Relaxed structures from a DFT study of interstitial Li in InAl3P4 (P-43m)

They can include metastable forms and reference structures, such as a clean host or a free molecule. Learned potentials proposed many of the starting structures, and made any amorphous part.

A periodic cell (Al18In6LiP24, charge +1), relaxed in r2SCAN:
49
Lattice="-5.5794 -5.5794 5.5794 -5.5794 5.5794 5.5794 -5.5794 0 -11.1589" pbc="T T T"
P -7.06 -1.458 -9.663
P -7.031 1.46 -7.029
Al -8.369 -2.703 -5.559
In -11.165 0.03 -5.567
In -5.576 0.03 -5.554
Al -8.37 2.748 -5.56
P -9.708 -4.109 -4.111
P -12.609 -1.446 -4.122
P -7.023 -1.426 -4.095
P -9.709 1.463 -4.09
Al -11.173 -2.762 -2.765
Al -5.573 -2.766 -2.766
Al -8.355 0.024 -2.765
Al -2.803 0.021 -2.775
Al -11.146 2.817 -2.773
P -9.678 -1.461 -1.457
P -7.024 -4.094 -1.429
P -15.282 -1.43 -1.429
P -4.13 -1.424 -1.435
P -12.613 1.471 -1.428
P -7.037 1.491 -1.439
P -9.707 4.133 -1.418
Al -8.354 -2.77 0.028
Li -13.946 0.013 0.033
In -11.061 0.015 0.017
In -5.58 0.038 0.02
In -0.1 0.017 0.016
Al -8.354 2.812 0.031
P -9.702 -4.094 1.47
P -12.617 -1.43 1.472
P -7.029 -1.425 1.473
P -9.683 1.486 1.493
P -4.123 1.489 1.478
P -7.033 4.156 1.481
Al -11.143 -2.775 2.819
Al -5.583 -2.766 2.802
Al -8.354 0.021 2.816
Al -2.807 0.021 2.806
Al -5.594 2.806 2.799
Al -13.951 0.018 2.874
P -7.056 -4.086 4.124
P -9.705 -1.424 4.137
P -4.138 -1.428 4.138
P -7.034 1.489 4.148
Al -8.385 -2.765 5.589
In -11.159 0.019 5.598
Al -8.384 2.812 5.588
P -9.71 1.483 7.046
Al -8.367 0.02 8.326

A periodic cell (Al18In6LiP24, charge +1), relaxed in r2SCAN with forces of up to 0.13 eV/Å left:
49
Lattice="-5.5794 -5.5794 5.5794 -5.5794 5.5794 5.5794 -5.5794 0 -11.1589" pbc="T T T"
P -7.059 1.451 -7.037
Al -8.376 -2.785 -5.63
In -5.543 0.043 -5.621
Al -8.383 2.788 -5.582
P -9.734 -4.155 -4.154
P -7.006 -1.427 -4.154
P -9.715 1.456 -4.133
Al -11.213 -2.788 -2.794
Li -8.359 -2.806 -2.785
Al -8.371 0.046 -2.79
Al -2.785 -0.003 -2.783
Al -11.162 2.788 -2.799
Al -5.58 2.789 -2.78
P -12.618 1.453 -1.474
P -9.708 4.103 -1.451
P -7.007 -4.155 -1.426
P -9.737 -1.428 -1.427
P -4.114 -1.449 -1.444
P -7.028 1.458 -1.447
In -11.2 0.044 0.038
In -5.574 0 0.005
Al -8.359 2.788 0.003
Al -8.368 -2.786 0.05
P -9.705 -4.128 1.474
P -12.613 -1.476 1.45
P -1.464 -1.46 1.464
P -7.027 -1.449 1.463
P -9.684 1.45 1.456
P -4.127 1.459 1.454
P -7.042 4.119 1.464
Al -5.581 -2.793 2.789
Al -13.951 -0.052 2.789
Al -8.359 -0.002 2.799
Al -2.803 -0.001 2.779
Al -11.108 2.792 2.793
Al -5.581 2.783 2.79
P -7.04 -4.116 4.119
P -9.697 -1.461 4.115
P -4.136 -1.447 4.114
P -7.036 1.459 4.124
In -5.623 5.534 5.535
Al -8.376 -2.796 5.578
In -11.116 -0.046 5.622
In -5.59 0 5.572
Al -8.365 2.785 5.58
P -7.048 -1.45 7.023
P -9.701 1.464 7.038
Al -8.377 -0.003 8.361
P -9.698 -1.461 9.694

A periodic cell (Al36In12LiP48, charge +1), relaxed in r2SCAN:
97
Lattice="5.5794 11.1589 5.5794 5.5794 5.5794 -11.1589 -5.5794 11.1589 -5.5794" pbc="T T T"
Al 2.79 16.727 -13.874
P 1.444 15.269 -12.595
P 4.125 18.202 -12.606
P 4.116 23.775 -12.617
In 0.001 11.168 -11.169
In 5.577 11.177 -11.157
In 5.569 22.31 -11.163
Al 2.794 13.942 -11.148
In -0.004 16.744 -11.147
In 5.578 16.736 -11.148
Al 2.783 19.525 -11.147
P 4.13 9.7 -9.714
P 1.458 12.607 -9.696
P -1.455 15.274 -9.701
P 4.123 15.278 -9.7
P 1.458 18.187 -9.694
P 7.034 18.193 -9.699
P 4.123 20.858 -9.704
P 7.03 23.756 -9.692
Al 5.568 8.379 -8.357
Al 2.801 11.151 -8.374
Al 8.363 11.156 -8.367
Al 5.58 13.945 -8.367
Al 0.017 13.958 -8.377
Al 2.79 16.728 -8.365
Al 8.356 16.725 -8.375
Al 0.003 19.524 -8.369
Al 5.575 19.522 -8.369
Al 2.787 22.307 -8.371
Al 8.371 22.299 -8.365
Al 5.579 25.098 -8.364
P 9.676 18.211 -7.057
P 4.121 7.029 -7.042
P 1.475 9.68 -7.049
P 7.035 9.695 -7.034
P -1.463 12.61 -7.034
P 4.12 12.612 -7.042
P 1.452 15.279 -7.025
P 7.03 15.279 -7.031
P 4.116 18.193 -7.039
P 1.454 20.858 -7.034
P 7.028 20.858 -7.034
P 4.114 23.774 -7.043
Al 2.801 8.358 -5.573
Li -2.787 11.152 -5.571
In 0.102 11.163 -5.582
In 5.578 11.159 -5.582
Al 2.802 13.95 -5.581
Al 8.355 13.937 -5.58
Al -2.789 14.019 -5.577
In 5.577 16.743 -5.582
In 11.057 16.745 -5.58
In 0.002 16.756 -5.584
Al 2.785 19.52 -5.586
Al 8.357 19.532 -5.576
P 1.46 7.03 -4.123
P -1.45 9.704 -4.13
P 4.13 9.697 -4.128
P -4.117 12.607 -4.124
P 1.479 12.627 -4.104
P 7.035 12.607 -4.12
P -1.442 15.296 -4.118
P 4.13 15.28 -4.127
P 9.686 15.263 -4.111
P 1.461 18.197 -4.114
P 7.039 18.192 -4.119
P 4.134 20.852 -4.141
Al 2.789 22.308 -2.859
Al 2.796 5.577 -2.789
Al 0.02 8.354 -2.776
Al 2.802 11.145 -2.785
Al 0.001 13.948 -2.785
Al 5.579 13.942 -2.793
Al 2.785 16.72 -2.795
Al 8.358 16.73 -2.782
Al -0.018 19.512 -2.801
Al 5.579 19.52 -2.795
P 1.443 4.136 -1.461
P -1.465 7.04 -1.467
P 4.117 7.042 -1.461
P 1.452 9.706 -1.452
P 4.118 12.617 -1.462
P 1.453 15.278 -1.451
P 7.03 15.276 -1.454
P 4.124 18.179 -1.47
P 1.452 20.863 -1.447
Al 2.789 8.368 0.002
In 5.575 11.158 -0.012
Al 2.787 13.94 0.001
Al 8.371 13.949 -0.005
In 5.582 16.731 0.002
Al 2.789 19.453 0.002
P 7.031 12.62 1.447
P 1.461 7.038 1.46
P 4.127 9.706 1.453
P 4.124 15.277 1.452
Al 5.579 13.949 2.785

A periodic cell (Al18In6LiP24, net moment 1 μB), relaxed in HSE06:
49
Lattice="-5.5794 -5.5794 5.5794 -5.5794 5.5794 5.5794 -5.5794 0 -11.1589" pbc="T T T"
P -7.053 -1.453 -9.661
P -9.711 -1.425 -7.019
P -7.031 1.456 -7.024
Al -8.369 -2.721 -5.556
In -11.167 0.029 -5.568
In -5.568 0.037 -5.557
Al -8.368 2.729 -5.555
P -9.707 -4.114 -4.11
P -12.607 -1.443 -4.116
P -7.024 -1.421 -4.103
P -9.714 1.457 -4.093
Al -11.172 -2.783 -2.765
Al -5.582 -2.762 -2.772
Al -8.351 0.038 -2.764
Al -2.798 0.014 -2.771
Al -11.146 2.797 -2.769
P -9.683 -1.455 -1.46
P -7.02 -4.092 -1.421
P -15.277 -1.429 -1.423
P -4.126 -1.429 -1.438
P -12.619 1.467 -1.428
P -7.027 1.486 -1.431
P -9.708 4.136 -1.425
Al -8.365 -2.767 0.025
Li -13.948 0.017 0.029
In -11.058 0.036 0.011
In -5.578 0.008 0.019
In -0.098 0.023 0.018
Al -8.358 2.818 0.023
P -9.703 -4.098 1.474
P -12.614 -1.424 1.461
P -7.037 -1.426 1.476
P -9.683 1.491 1.491
P -4.132 1.487 1.472
P -7.034 4.155 1.484
Al -11.152 -2.773 2.81
Al -5.58 -2.755 2.808
Al -8.358 0.014 2.816
Al -2.81 0.032 2.8
Al -5.589 2.814 2.806
Al -13.944 0.038 2.877
P -7.054 -4.086 4.131
P -9.707 -1.427 4.135
P -7.033 1.484 4.148
Al -8.382 -2.755 5.597
In -11.156 0 5.6
Al -8.374 2.82 5.594
P -9.717 1.488 7.04
Al -8.378 0.03 8.32

A periodic cell (Al18In6LiP24, net moment 1 μB), relaxed in DD-RSH-CAM:
49
Lattice="-5.5794 -5.5794 5.5794 -5.5794 5.5794 5.5794 -5.5794 0 -11.1589" pbc="T T T"
P -7.056 -1.456 -9.657
P -9.708 -1.428 -7.021
P -7.033 1.458 -7.027
Al -8.37 -2.722 -5.556
In -11.167 0.028 -5.569
In -5.568 0.036 -5.557
Al -8.368 2.729 -5.555
P -9.705 -4.114 -4.109
P -12.61 -1.445 -4.113
P -7.026 -1.423 -4.102
P -9.712 1.458 -4.09
Al -11.172 -2.784 -2.766
Al -5.582 -2.762 -2.772
Al -8.351 0.038 -2.763
Al -2.799 0.014 -2.771
Al -11.147 2.795 -2.769
P -9.68 -1.459 -1.464
P -7.022 -4.09 -1.423
P -15.275 -1.431 -1.424
P -4.123 -1.431 -1.44
P -12.621 1.467 -1.429
P -7.029 1.489 -1.434
P -9.706 4.133 -1.427
Al -8.365 -2.767 0.025
Li -13.948 0.016 0.029
In -11.056 0.035 0.011
In -5.578 0.009 0.019
In -0.101 0.023 0.018
Al -8.358 2.819 0.024
P -9.702 -4.095 1.476
P -12.616 -1.425 1.462
P -7.039 -1.428 1.478
P -9.68 1.494 1.493
P -4.13 1.49 1.474
P -7.036 4.154 1.487
Al -11.152 -2.772 2.81
Al -5.58 -2.755 2.808
Al -8.357 0.014 2.816
Al -2.811 0.032 2.8
Al -5.588 2.816 2.807
Al -13.944 0.037 2.876
P -7.057 -4.082 4.128
P -9.704 -1.429 4.132
P -7.035 1.487 4.146
Al -8.383 -2.754 5.597
In -11.156 0 5.599
Al -8.375 2.82 5.594
P -9.715 1.491 7.043
Al -8.378 0.03 8.321

A periodic cell (Al18In6LiP24, charge +1), relaxed in HSE06:
49
Lattice="-5.5794 -5.5794 5.5794 -5.5794 5.5794 5.5794 -5.5794 0 -11.1589" pbc="T T T"
P -7.058 -1.454 -9.665
P -7.029 1.457 -7.025
Al -8.369 -2.703 -5.557
In -11.164 0.027 -5.569
In -5.574 0.027 -5.557
Al -8.37 2.748 -5.559
P -9.713 -4.112 -4.114
P -12.607 -1.442 -4.125
P -7.021 -1.421 -4.098
P -9.713 1.46 -4.093
Al -11.175 -2.762 -2.765
Al -5.574 -2.766 -2.766
Al -8.355 0.026 -2.765
Al -2.803 0.024 -2.774
Al -11.148 2.817 -2.773
P -9.678 -1.46 -1.457
P -7.021 -4.097 -1.423
P -15.282 -1.429 -1.428
P -4.13 -1.422 -1.433
P -12.611 1.468 -1.424
P -7.034 1.488 -1.434
P -9.708 4.135 -1.417
Al -8.354 -2.769 0.03
Li -13.946 0.013 0.033
In -11.06 0.012 0.014
In -5.578 0.035 0.018
In -0.099 0.014 0.014
Al -8.354 2.813 0.033
P -9.707 -4.097 1.467
P -12.615 -1.425 1.47
P -7.028 -1.42 1.472
P -9.687 1.483 1.489
P -4.127 1.486 1.475
P -7.032 4.161 1.479
Al -11.144 -2.774 2.819
Al -5.583 -2.766 2.802
Al -8.354 0.024 2.817
Al -2.807 0.023 2.806
Al -5.595 2.806 2.799
Al -13.951 0.021 2.875
P -7.053 -4.089 4.129
P -9.706 -1.422 4.138
P -4.138 -1.427 4.139
P -7.031 1.486 4.153
Al -8.385 -2.765 5.59
In -11.157 0.016 5.597
Al -8.384 2.813 5.589
P -9.714 1.48 7.043
Al -8.367 0.022 8.326

A periodic cell (Al18In6LiP24, atomic moments summing to 0.1 μB), relaxed in HSE06:
49
Lattice="-5.5794 -5.5794 5.5794 -5.5794 5.5794 5.5794 -5.5794 0 -11.1589" pbc="T T T"
P -7.045 -1.451 -9.655
P -9.702 -1.421 -7.015
P -7.036 1.453 -7.024
Al -8.368 -2.721 -5.555
In -5.566 0.045 -5.556
Al -8.369 2.73 -5.553
P -9.711 -4.118 -4.112
P -12.606 -1.438 -4.103
P -7.028 -1.414 -4.107
P -9.716 1.448 -4.098
Al -11.173 -2.785 -2.763
Al -5.586 -2.763 -2.776
Al -8.35 0.041 -2.76
Al -2.798 0.011 -2.768
Al -11.141 2.795 -2.771
P -9.691 -1.448 -1.463
P -7.015 -4.093 -1.418
P -15.277 -1.435 -1.424
P -4.126 -1.439 -1.44
P -12.617 1.465 -1.431
P -7.021 1.487 -1.426
P -9.711 4.143 -1.431
Al -8.369 -2.767 0.017
Li -13.946 0.012 0.029
In -11.056 0.042 0.019
In -5.576 0.003 0.02
In -0.099 0.02 0.012
Al -8.365 2.816 0.017
P -9.695 -4.096 1.478
P -12.612 -1.426 1.462
P -7.04 -1.435 1.473
P -9.675 1.494 1.5
P -4.136 1.492 1.468
P -7.042 4.149 1.479
Al -11.147 -2.776 2.811
Al -5.579 -2.749 2.812
Al -8.354 0.01 2.818
Al -2.812 0.032 2.794
Al -5.594 2.816 2.802
Al -13.94 0.038 2.873
P -7.057 -4.082 4.128
P -9.704 -1.434 4.136
P -7.038 1.489 4.145
Al -8.376 -2.751 5.601
In -11.156 -0.005 5.601
In -5.593 0.025 5.588
Al -8.371 2.825 5.598
P -9.722 1.495 7.039
Al -8.385 0.031 8.321

A periodic cell (Al18In6LiP24, charge +1), relaxed in DD-RSH-CAM:
49
Lattice="-5.5794 -5.5794 5.5794 -5.5794 5.5794 5.5794 -5.5794 0 -11.1589" pbc="T T T"
P -7.06 -1.453 -9.661
Al -8.384 0.03 -8.351
P -9.711 -1.429 -7.025
P -7.02 1.455 -7.017
Al -8.364 -2.699 -5.561
Al -8.366 2.746 -5.559
In -5.553 0.022 -5.538
P -9.698 -4.102 -4.105
P -12.616 -1.446 -4.114
P -7.022 -1.423 -4.094
P -9.716 1.461 -4.099
Al -11.176 -2.759 -2.759
Al -5.573 -2.765 -2.768
Al -8.36 0.03 -2.773
Al -2.792 0.025 -2.763
Al -11.145 2.822 -2.776
P -9.679 -1.452 -1.455
P -7.037 -4.083 -1.432
P -15.274 -1.432 -1.43
P -4.123 -1.432 -1.439
P -12.614 1.472 -1.432
P -7.042 1.497 -1.448
P -9.701 4.133 -1.42
Al -8.361 -2.763 0.035
Li -13.943 0.019 0.029
In -11.066 0.019 0.016
In -5.603 0.019 -0.009
In -0.076 0.015 0.036
Al -8.354 2.815 0.033
P -9.694 -4.093 1.483
P -12.617 -1.427 1.471
P -7.032 -1.428 1.478
P -9.683 1.49 1.491
P -4.137 1.474 1.468
P -7.036 4.154 1.485
Al -11.138 -2.77 2.82
Al -5.58 -2.771 2.803
Al -8.356 0.025 2.814
Al -5.592 2.802 2.797
Al -13.949 0.026 2.874
P -7.045 -4.091 4.141
P -9.699 -1.426 4.138
P -7.036 1.487 4.148
Al -8.387 -2.771 5.597
In -11.185 0.01 5.572
In -5.591 0.017 5.588
Al -8.383 2.809 5.595
P -9.726 1.474 7.032
Al -8.376 0.028 8.321

A periodic cell (Al18In6LiP24, atomic moments summing to 0.2 μB), relaxed in DD-RSH-CAM:
49
Lattice="-5.5794 -5.5794 5.5794 -5.5794 5.5794 5.5794 -5.5794 0 -11.1589" pbc="T T T"
P -7.055 -1.454 -9.657
P -9.708 -1.427 -7.021
P -7.024 1.452 -7.018
Al -8.366 -2.718 -5.56
Al -8.368 2.726 -5.558
In -5.551 0.028 -5.543
P -9.695 -4.106 -4.1
P -12.614 -1.445 -4.109
P -7.025 -1.422 -4.101
P -9.715 1.458 -4.092
Al -11.177 -2.782 -2.763
Al -5.575 -2.754 -2.774
Al -8.354 0.035 -2.767
Al -2.791 0.016 -2.763
Al -11.147 2.8 -2.771
P -9.683 -1.455 -1.462
P -7.032 -4.073 -1.432
P -15.272 -1.434 -1.424
P -4.12 -1.433 -1.438
P -12.619 1.468 -1.432
P -7.039 1.503 -1.448
P -9.702 4.133 -1.428
Al -8.367 -2.755 0.031
Li -13.943 0.017 0.03
In -11.061 0.029 0.015
In -5.607 0.008 -0.012
In -0.076 0.029 0.038
Al -8.357 2.825 0.027
P -9.692 -4.094 1.483
P -12.617 -1.43 1.465
P -7.035 -1.428 1.482
P -9.681 1.495 1.491
P -4.142 1.476 1.465
P -7.035 4.152 1.49
Al -11.141 -2.762 2.811
Al -5.576 -2.765 2.809
Al -8.359 0.015 2.813
Al -2.809 0.038 2.802
Al -5.586 2.806 2.805
Al -13.939 0.033 2.877
P -7.047 -4.088 4.14
P -9.699 -1.429 4.138
P -7.039 1.486 4.146
Al -8.383 -2.765 5.603
In -11.189 -0.001 5.569
In -5.591 0.027 5.591
Al -8.376 2.813 5.6
P -9.732 1.478 7.028
Al -8.384 0.037 8.319
